First-principles data

Al2 H8 K1 Na1 (#148) was studied in DFT (r2SCAN), where its volume equals 14.4 Å³ per atom.